Simulation summary

r2SCAN-D4//ωB97X-D3(BJ) run on the reactant complex of the gas-phase protolysis Nb(CH3)3Cl2 + HCOOH → Nb(HCOO)(CH3)2Cl2 + CH4, singlet (remark: not checked against measurements) finished: enthalpy minus the summed enthalpies of the isolated reactants, all at 298 K = -33.0 kJ mol⁻¹
RPBE run on Mo3Si in Pm-3n, Cr3Si-type structure, in tension along [100], other stresses relaxed (remark: not checked against measurements; in r2SCAN an instability sets in before the peak) finished: engineering strain corresponding to the ideal tensile strength = 32.5 %
r2SCAN+rVV10 run on H-terminated Si(001)-(2×1), neutral In atom on Si's site, 2.36 nm² supercell finished: change in the cell's outward dipole (with In in the sixth atomic layer, from the slab with In in the ninth atomic layer) = -0.13 e Å, change in the cell's outward dipole (with In in the top atomic layer, without that site's H, from the slab with In in the ninth atomic layer) = 0.06 e Å
r2SCAN+rVV10 run on polar orthorhombic (Pca21) Hf0.5Zr0.5O2 with Y on 3.12% of the cation sites and P on 3.12% of the cation sites, stress-free, one quasi-random Hf15Zr15YPO64 cell finished: effective coordination number of P = 4.0, mean bond length around P = 1.568 angstrom, effective coordination number of O = 3.2, mean bond length around O = 2.097 angstrom
HSE06 on r2SCAN geometries run on amorphous In-Ga-Zn oxide (In:Ga:Zn = 1:3:6), O atom (bonded to 2 Ga and 1 Zn at 1.86 to 1.90 Å), defect-free, quenched sample 5 (remark: such values missed their lab check; a learned potential made the glass) finished: ¹⁷O QCC (C_Q) = 4.96 MHz
DFT-r2SCAN run on amorphous In-Zn-O with In:Zn = 1:5, O atom (bonded to 4 Zn; 3.06 Å from the defect) at interstitial H (charge -1; as H on metal; nearest metals Zn at 1.7 Å, Zn at 1.7 Å, Zn at 2.6 Å, In at 2.6 Å and In at 3.3 Å) (remark: such values missed their lab check; a learned potential made the glass; usually not the lowest form at this charge) finished: ¹⁷O QCC (C_Q) = -2.52 MHz, asymmetry parameter of the nuclear quadrupole interaction = 0.85
PBEsol on HSE06 geometries run on zircon-type HfSiO4, phosphorus at the silicon position adjacent to yttrium at the hafnium position (P_Si–Y_Hf), charge +1, spin 1/2, about Cs symmetry, nucleus: Hf with 8 O at 2.05 to 2.27 Å, 2.25 Å from the atom with the most spin finished: Voronoi atomic spin population ρ = -0.005 electrons
r2SCAN on r2SCAN+rVV10 geometries run on bare Rh(111) slab, C atom (bonded to H, C and Co, and to 2 Rh of the surface) of intact adsorbed dicobalt hexacarbonyl tert-butylacetylene, adsorbate coverage of 1.01 per nm² (remark: partly dissociated, with a bond stretched by over 18%; at best metastable, as a reacted form is lower) finished: Bader charge on C in the ground state = -0.37 e, atoms-in-molecules (AIM) charge on C with the core vacancy present and its charge counted = -1.14 e, number of electrons gained by the adsorbate on core-hole formation from Bader analysis, which overestimates the charge transfer = 1.08
LAK on r2SCAN geometries run on amorphous phase of In-Ga-Zn-O with 1:4:1 cation stoichiometry, O atom (bonded to 2 Ga and 1 Zn; 3.52 Å from the defect) at an O vacancy (charge 0; the missing O was bonded to 3 Ga and 1 Zn; nearest metals Ga at 1.4 Å, Ga at 1.8 Å, Ga at 2.4 Å, Zn at 2.5 Å and Ga at 3.7 Å) (remark: such values missed their lab check; a learned potential made the glass) finished: ¹⁷O QCC (C_Q) = -4.73 MHz
r2SCAN+rVV10 run on AlN(10-10) with all Al on-top sites singly occupied by OH and all N on-top sites by H, band of the bend of OH bonded to Al and Mo (mixed with the bend of NH bonded to three Al; one mode per cell) at the reacting site after the step O-H* + MoO2Cl2 → O-MoO2Cl* + HCl, cell area 0.9 nm² (remark: the product may have lower forms) finished: band composition (share of the assigned motion) = 56 %
ωB97M-V/SMD//B3LYP-D4 run on second transition state in the aqueous cleavage of the Si-H bond of SiH(OH)2-H by HF, 3 further explicit waters, etchant at 1 mol/L, associative path; at this point: Si-H breaks and H transfer finished: Si-H WBO (bond to leaving group) = 0.39, q_IAO(central Si) = 1.58 e, IAO atomic charge on the departing H atom = -0.28 e
DFT-PBEsol run on Q³ α-cristobalite SiO2(101) surface (4.9 SiOH nm⁻²), band of the umbrella of CH3 bonded to C (mixed with the wag of CH2 bonded to C and N; 3 modes per cell) at the reacting site after the step O-SiMe3* + SiH2(NEt2)2 → O-SiH2(NEt2)* + SiMe3(NEt2) (earlier: SiMe3(NMe2) binds at O-H and loses NMe2 as HNMe2), cell area 1.6 nm² (remark: not checked against measurements; the product may have lower forms; rough, from few k-points) finished: IR intensity per cell summed over both in-plane directions = 28 km/mol
r2SCAN+rVV10 run on Si(110), with one F on each top Si atom, etch step (*Si)(*SiF)2SiF + HCl(g) → (*Si)(*SiF)SiClF + *SiHF (HCl breaking the Si-Si chain bond), 1.25 nm² cell finished: interatomic distance between the newly bonded Si and Cl atoms in the product = 2.06 angstrom, interatomic distance between the newly bonded Si and H atoms in the product = 1.51 angstrom
r2SCAN+rVV10 run on a free-standing (-111) film of 6 cation layers cut from monoclinic (P21/c) HfO2, with 2 H2O taken up on each face, doped with 1 Ti for Hf per 44 Å² cell, dopants in the outermost cation layer (remark: not checked against measurements) finished: average effective coordination number of Ti = 4.9, mean Ti bond distance = 1.966 angstrom, average Bader charge of Ti = 2.33 e, average bond vector change in regions remote from the dopants = 0.00 angstrom
HISS run on V_O near the orthorhombic HfO2(100)/amorphous Al2O3 interface, 1.0 Å into the amorphous Al2O3 from interface 2, at a site bonded to 2 Al + 1 Hf, Fermi level at the VBM of orthorhombic HfO2, against O2 molecules (remark: one site in one model; not checked against measurements) finished: defect formation energy E_f for q = +1 = 2.34 eV, defect formation energy E_f for q = 0 = 6.88 eV
DFT-HSE06 run on Zn_Sn paired with an adjacent V_S in unsupported monolayer 1T-SnS2 (remark: the same atoms are lower as another defect; an unsure charge correction; such values missed their lab check) finished: (0/2+) defect level above the top of the valence band = 0.61 eV, (0/2+) defect level below the bottom of the conduction band = 1.92 eV, vacuum-aligned ε(+2/0) = -6.84 eV